Calculated properties

crystal & system & method & remark & C_Q(¹⁷O) [MHz] & ηQ \\
\hline
non-crystalline InGaZnO₄ & O atom (bonded to 1 In, 1 Ga and 2 Zn; 2.95 Å from the defect) at an O vacancy (charge +2; the missing O was bonded to 2 In and 1 Zn; nearest metals Zn at 2.1 Å, In at 2.2 Å, In at 2.4 Å, Ga at 3.1 Å and Ga at 3.4 Å) & r2SCAN & such values missed their lab check; a learned potential made the glass & 3.48 & 0.46 \\